Calculated properties

## wurtzite GaN (space group P63mc), F on N's site next to In on Ga's site, charge +1, spin 1/2, about Cs symmetry, nucleus: Ga with 4 N at 1.93 to 1.99 Å, 5.23 Å from the atom with the most spin
r2SCAN on HSE06 geometries results
remark: this charge is never the stable one
⁶⁹Ga quadrupolar coupling constant CQ: 13.2 MHz
spin density integrated over the atom's Voronoi cell: 0.004 electrons

## β-gallium oxide (space group C2/m, No. 12), vanadium substituting for gallium, charge +1, spin 1/2, on the Ga site with 6 O at a mean 2.00 Å, about Cs symmetry, nucleus: Ga with 4 O at 1.82 to 1.87 Å, 3.32 Å from the atom with the most spin, mean of 2 alike
PBEsol on HSE06 geometries results
⁶⁹Ga quadrupolar coupling constant CQ: 17.0 MHz
spin density integrated over the atom's Voronoi cell: 0.006 electrons